Calculated properties

With r²SCAN, we obtain for the 99Ru Mössbauer spectrum of chromium ruthenium nitride (Cr$_3$RuN) in Pm$\bar{3}$m, cubic an isomer shift against Ru metal (Ru) of -0.13 mm/s, a quadrupole coupling (Ru) of -0.06 mm/s, a field gradient Vzz (Ru) of -0.78 ×10²¹ V/m² and a field gradient's asymmetry (Ru) of 0.00.